First-principles data

Calculations on tetragonal Hf<sub>2</sub>TiSiO<sub>8</sub> (space group I-4m2, no. 119) with hybrid DFT (HSE06) (remark: doubtful: it includes the strain energy of another functional's geometry) yield a HfSiO<sub>4</sub>–HfTiO<sub>4</sub> mixing energy (I41/amd endmembers as reference) of 10.37 meV/atom.